Computed values

At the r2SCAN level, AlNb on amorphous HfO2 (remark: a learned potential made the glass) shows a metal work function after separation from the dielectric of 4.106 eV and an unrelaxed Wad of 2.170 J m⁻².

At the r2SCAN level, largely disordered NbY on amorphous HfO2 with 2 O/nm² between them (remark: a learned potential made the glass) shows a metal work function after separation from the dielectric of 3.049 eV and an unrelaxed Wad of 4.088 J m⁻².

According to r2SCAN, Mo3In on amorphous Al2O3 (remark: a learned potential made the glass) has a metal work function after separation from the dielectric of 4.176 eV and an unrelaxed Wad of 0.819 J m⁻².

According to r2SCAN, a crystalline HfWN2 gate electrode on HfO2, interfacial oxygen 4.5 nm⁻² (remark: a learned potential made the glass) has a metal work function after separation from the dielectric of 5.753 eV.

According to r2SCAN, crystalline Re3Ti on amorphous HfSiO4 with 4.5 O/nm² between them (remark: a learned potential made the glass) has a metal work function after separation from the dielectric of 4.958 eV and an unrelaxed Wad of 1.485 J m⁻².

At the r2SCAN level, crystalline MoRu on amorphous ZrO2 with 2 O/nm² between them (remark: a learned potential made the glass) shows a metal work function after separation from the dielectric of 4.928 eV and an unrelaxed Wad of 2.811 J m⁻².

According to r2SCAN, a crystalline TaVN2 gate electrode on Al2O3, interfacial oxygen 7 nm⁻² (remark: a learned potential made the glass) has a metal work function after separation from the dielectric of 6.572 eV.

At the r2SCAN level, a crystalline Hf3NbN4 gate electrode on HfSiO4 (remark: a learned potential made the glass) shows a metal work function after separation from the dielectric of 4.587 eV and an unrelaxed Wad of 0.865 J m⁻².

At the r2SCAN level, a crystalline Zr3Nb gate electrode on HfSiO4, interfacial oxygen 7 nm⁻² (remark: a learned potential made the glass) shows a metal work function after separation from the dielectric of 3.586 eV and an unrelaxed Wad of 1.716 J m⁻².

At the r2SCAN level, a largely disordered AuTl gate electrode on HfO2, interfacial oxygen 2 nm⁻² (remark: a learned potential made the glass) shows a metal work function after separation from the dielectric of 4.365 eV and an unrelaxed Wad of 1.728 J m⁻².

According to r2SCAN, a crystalline Hf3TiC4 gate electrode on Al2O3 (remark: a learned potential made the glass) has a metal work function after separation from the dielectric of 4.124 eV and an unrelaxed Wad of 1.523 J m⁻².

According to r2SCAN, a crystalline Nb3MoC4 gate electrode on HfSiO4, interfacial oxygen 7 nm⁻² (remark: a learned potential made the glass) has a metal work function after separation from the dielectric of 5.208 eV.